## oxygen vacancy near the interface of germanium (111) with GeO2, 2.3 Å from interface 1 in a-GeO2, coordinated by 2 Ge
TASK results
remark: one site in one model; one charge is only metastable; the same calculation in HSE06 missed its lab check
(+2/+1) charge transition level above the Ge VBM: -0.72 eV
(+2/0) charge transition level above the Ge VBM: -1.11 eV
(+1/0) charge transition level above the Ge VBM: -1.49 eV